r²SCAN+D3(BJ) gives Te at the Se position (3-fold site) in rhombohedral Bi10Se3 (space group R-3m) (1 in every 12 substituted) a lattice constant a of 4.408 angstrom, a c-axis length of 76.44 angstrom, an average distance from the impurity site to the 3 nearest atoms of 3.077 angstrom and a relative variation of the volume per atom of 0.667 %. r2SCAN predicts that Sr at the La position (next to 6 La and 6 Sc) in rhombohedral La2Sc (space group R32) (1 in every 16 substituted) has a substitution energy of 0.63 eV. r2SCAN predicts that the (001) facet of monoclinic Sc3Se2S2 (space group C2/m) (t_film = 12.8 Å) has a mean nearest-neighbour (NN) spacing of 2.593 angstrom, a slab thickness d between the centres of the outermost atoms of 11.36 angstrom and a shortest interatomic distance of 2.498 angstrom. PET-OMAD-S (machine-learned potential) predicts that monoclinic WTi2VC4 (space group C2/m) has a bulk modulus B of 275 GPa. mBEEF predicts that monoclinic In3Ga2As5 (space group C2) has a calculated Eg^dir of 0.284 eV. PBEsol+D3 predicts that a neutral Zn interstitial in Zn6S5Se (space group C222) (24-atom cell, from the pure elements) (remark: doubtful: it includes the strain energy of another functional's geometry) has an energy of formation of 3.03 eV. rMS-RPBEl predicts that a film, in (10-10) orientation, of LaPtPdIn (thickness ≈ 8 Å) has a density of states within about 0.2 eV of the Fermi energy of 0.577 states/eV per atom. r2SCAN gives tetragonal Hf3NbCN2 (space group I4mm) a lattice constant a of 4.512 angstrom and a c-axis length of 9.095 angstrom. PBEsol+DMFT predicts that a neutral vacant S site (site 1 of 4) in hexagonal VMo2TaS8 (space group P-6m2) (36-site supercell) has a largest screened d-shell local moment in the paramagnetic phase of 0.566 μ_B and a maximum instantaneous local moment of a d shell of 1.840 μ_B. vdW-DF2 predicts that the (11-20) facet of hexagonal Co3PdNi2 (space group P-6m2) (t_film = 3.8 Å) has a total magnetic moment per atom of 1.22 μB per atom. HSE06 predicts that a film, in (001) orientation, of Ni8Ga2Sb (~11 Å thick, indexed on the ordered crystal's axes, outermost Ni replaced by Pt) has a vacuum work function of 4.79 eV. PBEsol gives the (001) facet of monoclinic CaZnP (space group C2/m) (t_film = 18.8 Å) an E_vac − E_VBM of 2.97 eV.